Computed values

r2SCAN run on Ra2MgMoO6 (space group Fm-3m), neutral point defect Mo(i), 30-atom simulation cell finished: largest shift of a host atom = 0.432 Å
r2SCAN run on Al3PAs2 (space group I-4m2), neutral point defect H(i), 30-atom simulation cell finished: largest shift of a host atom = 1.120 Å